formula & case & method & remark & overall free-energy barrier ΔG‡ (25 °C, largest climb from the reactants or any earlier minimum) [kJ mol⁻¹] \\
\hline
aqueous cleavage of the Si-C bond of SiF3-CH=CH2 (a cluster model of a low-k film, as made or after a plasma) by F⁻ & associative alternative to the lowest reaction path identified, at 1 M etchant with 3 more explicit waters & PBE0-D3(BJ)/SMD//B3LYP-D4 & this method missed its lab check; rough, as a constrained structure stands in for a saddle & 110.4 \\